HSE06 predicts that Li2TaNbO6 [R3] (remark: doubtful: it includes the strain energy of another functional's geometry) has a mixing enthalpy with respect to R3c LiNbO₃ and R3c LiTaO₃ of 2.438 meV/atom.